Calculated properties

| Formula | System | Method | Remark | Result |
|---|---|---|---|---|
| fluorinated monoclinic HfO2(-111) with a surface F density of 18.3 × 10¹⁴ cm⁻² | Si atom (bonded to H and 3 N) of intact adsorbed SiH(NMe2)3, coverage 0.76 per nm² | HSE06 ΔSCF on r²SCAN+rVV10 geometries | not checked against measurements; the surface is metastable, as it has a lower form; a bond of the surface opens | core-level Si 2p3/2 binding-energy shift relative to Si bonded to H and 3 N in gaseous SiH(NMe2)3 3.10 eV |
| hydroxylated wurtzite ZnO(10-10) with 3.0 terminal OH, 3.0 bridging OH and 3.0 H2O per nm² | Si atom (in Cl5Si2; bonded to 3 Cl and Si) of the adsorbed product of the step O-H* + Si2Cl6 → O-Si(SiCl3)Cl2* + HCl (SiCl3 = trichlorosilyl), coverage 0.75 per nm² | r²SCAN ΔSCF on r²SCAN+rVV10 geometries | not checked against measurements; the product may have lower forms | Si 2p3/2 binding energy shift relative to Si bonded to 3 Cl and Si in gas-phase Si2Cl6 -1.48 eV; initial-state Si 2p3/2 CLS vs. Si with 3 Cl and one Si as nearest neighbors in Si2Cl6 vapor -0.62 eV; core-hole screening contribution to the Si 2p3/2 binding energy shift with respect to Si bound to 3 Cl and another Si in gaseous Si2Cl6 -0.86 eV |